Formula & Space group & Functional & Electronic density of states near the Fermi level (within about 0.2 eV) [states/eV per atom] \\
\hline
Au$_{3}$In$_{4}$Sn & P4mm & rSCAN & 0.326 \\
BeCu$_{3}$O$_{4}$ & P-43m & AM05 & 0.702 \\